crystal, space group, theory, remark, result
rhombohedral Pb4CdS3Se2, "R3m, no. 160", r2SCAN, -, calculated minimum direct band gap 0.826 eV
orthorhombic Hf3PbC, "Cmcm, no. 63", MACE-MPA-0 (machine-learned potential), -, E_form -0.52 eV/atom
Ag2HgGeTe4, I-42m, HISS, -, calculated minimum direct band gap 0.562 eV
rhombohedral Zn5STe4, "R3m, no. 160", r2SCAN-L, doubtful: it includes the strain energy of another functional's geometry, E_form -0.58 eV/atom